Calculated properties

At the r²SCAN+rVV10 level, C20H36BrCuN4 (space group I-4m2) shows a V_zz at the N nucleus of 0.36 ×10²¹ V/m², an electric field gradient asymmetry η at the nitrogen nucleus of 0.52, a size of the N NMR quadrupolar coupling C_Q of 0.177 MHz, a maximum nitrogen nuclear quadrupole resonance (NQR) frequency of 0.156 MHz, a V_zz at the Cu nucleus of -0.117 ×10²¹ V/m² and an electric field gradient asymmetry η at the copper nucleus of 0.00.
At the r²SCAN level, rhombohedral Rh3Pd2 (space group R-3m, #166) shows an average partial charge on rhodium by Bader partitioning of 0.03 e and an average partial charge on palladium by Bader partitioning of -0.04 e.
According to r²SCAN, monoclinic Cs2K2RuO4 (space group C2/m, #12) has a m_h* (∥ a) of 10 m_0 and a m_h* along b of 20 m_0.
According to r²SCAN+U, orthorhombic CaCuPtO4 (space group Imma, #74) has a computed VBM–CBM gap of 1.65 eV.
At the r²SCAN+rVV10 level, monoclinic Nb3Se5Cl7 (space group P21/m, #11) shows an electron effective mass along [010] of 9.6 m_0, an effective electron mass along a* of 12 m_0 and a c-axis electron effective mass of 49 m_0.
According to r²SCAN, monoclinic Rb4K2Hg2O (space group C2/m, #12) has a cell volume per atom of 45.9 A^3/atom.
According to r²SCAN with spin–orbit coupling, triclinic C10H11NO3S (space group P-1, #2) has a spin splitting of the valence band of 0.00 meV, a linear spin-splitting coefficient for holes of 0.00 eV Å, a spin splitting of the conduction band of 0.00 meV and a SOC-induced spin-splitting parameter α (conduction band) of 0.00 eV Å.
According to r²SCAN+rVV10, triclinic ScPSe4 (space group P-1, #2) has an average atomic basin volume of scandium from Bader analysis of 11.2 Å3, an average atomic basin volume of phosphorus from Bader analysis of 14.5 Å3 and an average atomic basin volume of selenium from Bader analysis of 31.4 Å3.